Calculated properties

With HSE12, we obtain for cubic AlCuNiNb(110) [#216] (4.2-Å-thick slab) a calculated band gap Eg of 0.00 eV.
Calculations on a neutral missing iodine atom (3-fold site) in monoclinic Zn3PBrI2 [#6] (28 atoms/cell) with SOGGA11 yield a cell spin magnetic moment of 1 μ_B and a maximum site-projected spin moment of 0.121 μ_B.
Calculations on monoclinic ordered In2S1.5Se1.5(100) [#5] (19.6-Å-thick slab) with r2SCAN yield a surface energy γ of 0.38 J m-2.
With r2SCAN+D4, we obtain for orthorhombic SrCO3 [#40] a formation enthalpy of -2.43 eV/atom. Experiment gives SrCO3 (Pnma) a formation enthalpy of -1218.4 kJ/mol, or -2.5255 eV/atom (298 K).
With vdW-DF2, we obtain for the (010) surface of In2Ga3N3As2 [Cm] (7.2 Å film) (remark: doubtful: it includes the strain energy of another functional's geometry) a surface energy γ of 0.47 J m-2.
With mBEEF, we obtain for tetragonal Sn2BeMgAs4 [#82] a formation enthalpy of -0.31 eV/atom.
Calculations on a magnesium-on-silver substitution in tetragonal ZnAgCaSi2 [#119] (1 out of 5) with PBEsol yield a DOS within ~0.4 eV of EF of 0.192 states/eV per atom.
With PBEsol, we obtain for BaPtO3 [P63mc] a formation enthalpy of -1.61 eV/atom.
Calculations on a hafnium-on-aluminum substitution in monoclinic AlWO4 [#12] (1 out of 6) with DD-RSH-CAM (remark: doubtful: the cell's symmetry or starting geometry may have kept it from a lower structure) yield a calculated largest gap near EF of 1.167 eV, a calculated energy separation between the highest filled and lowest empty states of 0.000 eV, a cell spin magnetic moment of 3 μ_B and a maximum site-projected spin moment of 0.555 μ_B.
Calculations on hexagonal PdSrTe(11-20) [#187] (6.9-Å-thick slab) with PET-MAD-S 1.6 (machine-learned potential) yield a surface energy γ of 0.79 J m-2.
With r2SCAN+rVV10, we obtain for Al2S3 [Cmc21] an electron effective mass m* of 0.55 m0.
Calculations on Si substituting for In in Mg4In3 [P63/m] (16.7% Si) with HSE06 yield a DOS within ~0.4 eV of EF of 0.371 states/eV per atom.
Calculations on orthorhombic Al4CuRu4Nb [#38] with r2SCAN yield a DOS within ~0.4 eV of EF of 0.312 states/eV per atom.
With PBEsol, we obtain for monoclinic In2F3(010) [#12] (8.6-Å-thick slab) a surface energy γ of 0.26 J m-2.
With r2SCAN, we obtain for orthorhombic Ni3Fe2Hf [#44] an average nearest-neighbor distance around Ni (CN = 6) of 2.506 Å.
With r2SCAN, we obtain for the (110) surface of IrRhZnSn [F-43m] (8.8 Å film) an average nearest-neighbor distance of 2.632 Å, a distance between the top and bottom atomic planes of the slab of 7.024 Å and a closest atom–atom distance of 2.569 Å.